According to DD-RSH-CAM with spin-orbit coupling, β-selenium dioxide has a computed excess of the smallest direct bandgap over the fundamental bandgap at the DD-RSH-CAM level of 0.20 eV.